First-principles data

Task: estimate the HSE06 hybrid DFT result for the (001) surface of BaPd₄B (space group Pnma, no. 62) (6.0 Å film) (remark: doubtful: it includes the strain energy of another functional's geometry).
Answer: surface formation energy 0.85 J/m²

Q: What does r2SCAN+SOC give for a neutral interstitial C atom in V₂Pt₃ (space group I4/mmm, no. 139) (25-atom cell, Pt-rich) (remark: doubtful: it includes the strain energy of another functional's geometry)?
A: The E_f is 0.78 eV.

Q: What does BEEF-vdW give for the (001) surface of VPd (space group P4/nmm, no. 129) (5.9 Å film) (remark: doubtful)?
A: The near-Fermi-level density of states (DOS, window half-width ≈ 0.2 eV) is 1.551 states/eV per atom.

Task: estimate the HSE06 hybrid DFT result for Tl₂Pb₂Se₃ (space group C2/m, no. 12).
Answer: theoretical lowest direct band-gap energy E_dir 1.206 eV

Task: estimate the MS1 result for the (010) surface of Mg₂Zn₃SSe₄ (space group Cm, no. 8) (8.1 Å film).
Answer: ionization potential (IP) 6.16 eV

Task: estimate the MACE-MPA-0 (machine-learned potential) result for a neutral Al-on-P antisite (site 3 of 4) in In₇AlP₄As₄ (space group Pm, no. 6) (32-atom cell, from the pure elements).
Answer: E_f 1.62 eV

Task: estimate the SCAN result for a neutral Ge vacancy (site 3 of 6) in SnSiGe₂ (space group Pmm2, no. 25) (32-atom cell, from the pure elements) (remark: doubtful: it includes the strain energy of another functional's geometry).
Answer: E_f 2.44 eV

Task: estimate the DFT-LDA result for a neutral Os vacancy in Ba₂OsH₆ (space group Fm3̄m, no. 225) (36-atom cell, from the pure elements) (remark: doubtful: it includes the strain energy of another functional's geometry).
Answer: E_f 5.72 eV

Task: estimate the r2SCAN meta-GGA result for Sc₃ZnAl₂ (space group P4/mmm, no. 123).
Answer: cell volume per atom 19.0 Å³ per atom

Q: What does vdW-DF2 give for the (001) surface of Sr₄RhPt (space group C2/c, no. 15) (8.3 Å film)?
A: The workfunction is 3.06 eV.

Task: estimate the DFT-LDA result for Bi substituting for Se (next to 1 Pt and 2 Sn) in VSn2PtSe8 (space group P2/m) (1 in 16).
Answer: near-Fermi-level density of states (DOS, window half-width ≈ 0.4 eV) 0.480 states/eV per atom, spin polarization near the Fermi level 40.17 %, net spin magnetic moment per cell 2.766 μB and maximum spin magnetic moment on a single atom 1.538 μB

Task: estimate the DFT (PBEsol) result for the (001) surface of B1 silver monochloride (16.3 Å film).
Answer: theoretical E_gap 0.81 eV
Measurements on bulk AgCl (Fm-3m) find a band gap of 3.2 eV (298 K).